Computed values

We ran RPBE//r²SCAN+rVV10 on the reaction HCl(g) → HCl(surface, split or whole) on hydroxylated anatase TiO2(001), with 4.7 terminal OH per nm², after adsorbing 3.1 HCl per nm² (1.28 nm² cell) (remark: not checked against measurements) and found that its mean energy change of the reaction on going from zero to this coverage is -0.32 eV and its mean reaction energy between 1.6 nm⁻² and this coverage is -0.31 eV.
We ran RPBE//r²SCAN+rVV10 on the reaction O(surface) + Cl2(g) → 2 Cl(surface) + 1/2 O2(g) on initially clean m-HfO₂(-111) after O → 2 Cl exchange at 0.8 O sites per nm² (simulation cell with a 1.31 nm² cross-section parallel to the surface) (remark: not checked against measurements) and found that its mean energy change of the reaction on going from zero to this coverage is -0.79 eV.
When the reaction O(surface) + F2(g) → 2 F(surface) + 1/2 O2(g) on fluorinated bixbyite In2O3(111), with 3.4 bridging F per nm², after replacing 1.7 O per nm² by 2 F each (1.78 nm² cell) is calculated with HSE06//r²SCAN+rVV10 (remark: not checked against measurements), the mean energy change of the reaction on going from zero to this coverage is -4.42 eV.
We ran rev-vdW-DF2//r²SCAN+rVV10 on the reaction Cl(g) → Cl(surface) on clean Mo(110) surface after uptake of 3.6 Cl atoms/nm² (simulation cell with a 0.84 nm² cross-section parallel to the surface) (remark: r2SCAN+rVV10 missed its lab check) and found that its mean energy change of the reaction on going from zero to this coverage is -4.45 eV.
When the reaction O(surface) + F2(g) → 2 F(surface) + 1/2 O2(g) on fluorinated wurtzite ZnO(0001) (5.6 bridging F/nm²) after substitution of 3.7 O/nm² by 2 F each (simulation cell with a 1.08 nm² cross-section parallel to the surface) is calculated with rev-vdW-DF2//r²SCAN+rVV10 (remark: not checked against measurements; the polar slab has an unscreened field), the mean energy change of the reaction on going from zero to this coverage is -4.45 eV.
We ran HSE06//r²SCAN+rVV10 on the reaction HF(g) → F(surface) + 1/2 H2(g) on initially bare Si0.5Ge0.5(100), with buckled dimers (p(2×2)), after adsorbing 16.3 F per nm² (simulation cell with a 1.23 nm² cross-section parallel to the surface) (remark: r2SCAN+rVV10 missed its lab check on metals; a rebuilt layer, which a real surface needn't reach; one random arrangement of the alloy) and found that its mean energy change of the reaction on going from zero to this coverage is -1.33 eV.
We ran r²SCAN+rVV10 on the reaction OH(surface) + HF(g) → F(surface) + H2O(g) on rearranged OH-terminated amorphous SiO₂ with 1.4 OH/nm² replaced by F (simulation cell with a 1.45 nm² cross-section parallel to the surface) (remark: not checked against measurements; one patch of a glass that a learned potential made) and found that its mean energy change of the reaction on going from zero to this coverage is -0.37 eV and its mean reaction energy between 0.7 nm⁻² and this coverage is -0.37 eV.
When the reaction HCl(g) → Cl(surface) + 1/2 H2(g) on Cl adsorbed on clean Ge(100)-p(2×2) with tilted dimers, 12.5 atoms/nm² (simulation cell with a 1.28 nm² cross-section parallel to the surface) is calculated with rev-vdW-DF2//r²SCAN+rVV10 (remark: r2SCAN+rVV10 missed its lab check on metals; a rebuilt layer, which a real surface needn't reach), the mean energy change of the reaction on going from zero to this coverage is -0.75 eV.
We ran r²SCAN+rVV10 on the reaction HCl(g) → Cl(surface) + 1/2 H2(g) on Ru(0001), with a quarter layer of O in hcp hollows (2×2), after adsorbing 7.9 Cl per nm² (1.01 nm² cell) (remark: this method missed its lab check) and found that its mean energy change of the reaction on going from zero to this coverage is -1.14 eV.
We ran HSE06//r²SCAN+rVV10 on the reaction N(surface) + 3 HBr(g) → 3 Br(surface) + NH3(g) on formerly bare AlN(10-10) after exchanging 2.2 N per nm² for Br at 3 Br per N (simulation cell with a 0.93 nm² cross-section parallel to the surface) (remark: not checked against measurements) and found that its mean energy change of the reaction on going from zero to this coverage is -4.36 eV and its mean reaction energy between 1.1 nm⁻² and this coverage is -4.03 eV.
We ran RPBE//r²SCAN+rVV10 on the reaction H(g) → H(surface) on H-adsorbed diamond(100) (θ = 15.8 H/nm², clean starting surface: 2×1, symmetric dimers) (simulation cell with a 1.01 nm² cross-section parallel to the surface) (remark: r2SCAN+rVV10 missed its lab check on metals; r2SCAN+rVV10's magnetism here may be an artefact) and found that its mean energy change of the reaction on going from zero to this coverage is -4.08 eV.
We ran r²SCAN+rVV10 on the reaction Br(g) → Br(surface) on clean Al(111) surface after uptake of 7.3 Br atoms/nm² (simulation cell with a 0.83 nm² cross-section parallel to the surface) (remark: this method missed its lab check; a rebuilt layer, which a real surface needn't reach) and found that its mean energy change of the reaction on going from zero to this coverage is -3.07 eV.
We ran RPBE//r²SCAN+rVV10 on the reaction OH(surface) + HCl(g) → Cl(surface) + H2O(g) on Si(100)-(2×1), with one OH and one H on each dimer, and every OH on the same side of the row, after replacing 3.4 OH per nm² by Cl (1.18 nm² cell) (remark: r2SCAN+rVV10 missed its lab check on metals) and found that its mean energy change of the reaction on going from zero to this coverage is -0.18 eV and its mean reaction energy between 2.5 nm⁻² and this coverage is -0.17 eV.
We ran RPBE//r²SCAN+rVV10 on the reaction O(g) → O(surface) on clean Pt(111) surface after uptake of 7.5 O atoms/nm² (simulation cell with a 0.80 nm² cross-section parallel to the surface) (remark: r2SCAN+rVV10 missed its lab check; a rebuilt layer, which a real surface needn't reach; r2SCAN+rVV10's magnetism here may be an artefact) and found that its mean energy change of the reaction on going from zero to this coverage is -3.51 eV.
We ran r²SCAN+rVV10 on the reaction 1/2 O2(g) → O(surface) on 4H-SiC(0001), with one H on each top Si atom, after adsorbing 6.1 O per nm² (simulation cell with a 0.98 nm² cross-section parallel to the surface) (remark: this method missed its lab check on metals; a rebuilt layer, which a real surface needn't reach; on the hexagonally stacked one of this polytype's two terraces; this coverage is unstable against its neighbours, or a lower structure was missed) and found that its mean energy change of the reaction on going from zero to this coverage is -3.86 eV and its mean reaction energy between 2.0 nm⁻² and this coverage is -4.02 eV.
We ran rev-vdW-DF2//r²SCAN+rVV10 on the reaction I(g) → I(surface) on clean Cu(110) surface after uptake of 1.4 I atoms/nm² (simulation cell with a 0.72 nm² cross-section parallel to the surface) (remark: r2SCAN+rVV10 missed its lab check) and found that its mean energy change of the reaction on going from zero to this coverage is -3.03 eV.
When the reaction N(surface) + 3/2 Cl2(g) → 3 Cl(surface) + 1/2 N2(g) on initially bare TiN(111), ending in Ti, after replacing 1.1 N per nm² by 3 Cl each (simulation cell with a 0.93 nm² cross-section parallel to the surface) is calculated with RPBE//r²SCAN+rVV10 (remark: not checked against measurements; its electronic state is in doubt), the mean energy change of the reaction on going from zero to this coverage is -7.11 eV.
When the reaction 1/2 O2(g) → O(surface) on clean W(110) surface after uptake of 28.3 O atoms/nm² (simulation cell with a 0.85 nm² cross-section parallel to the surface) is calculated with rev-vdW-DF2//r²SCAN+rVV10 (remark: r2SCAN+rVV10 missed its lab check; a rebuilt layer, which a real surface needn't reach), the mean energy change of the reaction on going from zero to this coverage is -3.38 eV and the mean reaction energy between 21.2 nm⁻² and this coverage is -2.99 eV.
We ran rev-vdW-DF2//r²SCAN+rVV10 on the reaction 1/2 Cl2(g) → Cl(surface) on initially bare NiAl(110), after adsorbing 8.7 Cl per nm² (0.92 nm² cell) (remark: r2SCAN+rVV10 missed its lab check) and found that its mean energy change of the reaction on going from zero to this coverage is -1.99 eV and its mean reaction energy between 4.3 nm⁻² and this coverage is -2.06 eV.
We ran HSE06//r²SCAN+rVV10 on the reaction HBr(g) → HBr(surface, split or whole) on HBr-dosed m-ZrO₂(-111), initially clean, at an uptake of 0.8 HBr nm⁻² (simulation cell with a 1.33 nm² cross-section parallel to the surface) (remark: not checked against measurements) and found that its mean energy change of the reaction on going from zero to this coverage is -1.87 eV.
When the reaction OH(surface) + HBr(g) → Br(surface) + H2O(g) on rearranged form of amorphous InGaZnO4 with OH, after replacing 5.2 OH per nm² by Br (1.16 nm² cell) is calculated with r²SCAN+rVV10 (remark: not checked against measurements; a rebuilt layer, which a real surface needn't reach; one patch of a glass that a learned potential made), the mean energy change of the reaction on going from zero to this coverage is -0.66 eV and the mean reaction energy between 3.4 nm⁻² and this coverage is -0.34 eV.
When the reaction NH2(surface) + 1/2 Br2(g) → Br(surface) + 1/2 N2(g) + H2(g) on β-Si₃N₄(0001) terminated by 6.0 NH₂ and 6.0 NH per nm², after substitution of 0.7 NH₂ per nm² by Br (simulation cell with a 1.50 nm² cross-section parallel to the surface) is calculated with r²SCAN+rVV10 (remark: not checked against measurements), the mean energy change of the reaction on going from zero to this coverage is 0.05 eV.
We ran rev-vdW-DF2//r²SCAN+rVV10 on the reaction HF(g) → HF(surface, split or whole) on fluorinated α-Al₂O₃(0001) with 15.3×10¹⁴ bridging F/cm², after adsorbing 0.7×10¹⁴ HF/cm² (simulation cell with a 1.37 nm² cross-section parallel to the surface) (remark: not checked against measurements) and found that its mean energy change of the reaction on going from zero to this coverage is -0.12 eV.
We ran r²SCAN+rVV10 on the reaction 1/2 Cl2(g) → Cl(surface) on cubic-phase TaN (100) surface, bare before adsorption, with 1.3 × 10¹⁴ Cl atoms/cm² adsorbed (simulation cell with a 0.77 nm² cross-section parallel to the surface) (remark: not checked against measurements; the starting surface has a lower form) and found that its mean energy change of the reaction on going from zero to this coverage is -3.16 eV.